DFT results

formula, symmetry, theory, result
RbBeMnS3, Cmcm, DFT-r2SCAN, dNN(Be–S) 2.11 Å; dNN(Mn–S) 2.39 Å; dNN(Rb–S) 3.23 Å
triclinic AgIrO3, P-1, DFT-r2SCAN, dNN(Ir–O) 1.94 Å; dNN(Ag–O) 2.21 Å
monoclinic SrCuAlTe3, P21/m, r²SCAN+rVV10, dNN(Cu–Cu) 2.55 Å; dNN(Cu–Te) 2.61 Å; dNN(Al–Te) 2.73 Å; dNN(Sr–Te) 3.34 Å
tetragonal Ni5InP, P4/mmm, DFT-r2SCAN, dNN(Ni–P) 2.22 Å; dNN(Ni–In) 2.58 Å
monoclinic Cs2RbUS4, P2/m, r²SCAN+rVV10, dNN(U–S) 2.52 Å; dNN(Rb–S) 3.20 Å; dNN(Cs–S) 3.34 Å
orthorhombic Cs3TlTe4, Immm, r²SCAN+rVV10, dNN(Te–Te) 2.79 Å; dNN(Tl–Te) 3.26 Å; dNN(Cs–Te) 3.86 Å
tetragonal Li2Cu2O(SO4)2, P42/m, r²SCAN+U, dNN(S–O) 1.46 Å; dNN(Li–O) 1.90 Å; dNN(Cu–O) 1.93 Å
La4Au2N, Cmce, DFT-r2SCAN, dNN(La–N) 2.59 Å; dNN(La–Au) 3.00 Å
tetragonal Sr5PoSe4, I4/m, r²SCAN+rVV10, dNN(Sr–Se) 3.07 Å; dNN(Sr–Po) 3.19 Å
tetragonal Ca2FePdN, P4/mmm, DFT-r2SCAN, dNN(Fe–N) 1.82 Å; dNN(Ca–N) 2.49 Å; dNN(Ca–Pd) 3.09 Å
orthorhombic Na2PuO4, Pbam, DFT-r2SCAN, dNN(Pu–O) 1.88 Å; dNN(Na–O) 2.33 Å
monoclinic Ba6Au2N, P21/c, DFT-r2SCAN, dNN(Ba–N) 2.71 Å; dNN(Ba–Au) 3.30 Å
Mg3VI8, R-3m, r²SCAN+U+rVV10, dNN(V–I) 2.88 Å; dNN(Mg–I) 2.92 Å
orthorhombic TiNbP, Pnma, DFT-r2SCAN, dNN(Ti–P) 2.45 Å; dNN(Nb–P) 2.59 Å
monoclinic Ba2CuTi2F14, C2/c, DFT-r2SCAN, dNN(Ti–F) 1.81 Å; dNN(Cu–F) 1.82 Å; dNN(Ba–F) 2.60 Å
orthorhombic Eu2AlSbO7, Imma, DFT-r2SCAN, dNN(Al–O) 1.95 Å; dNN(Sb–O) 1.97 Å; dNN(Eu–O) 2.19 Å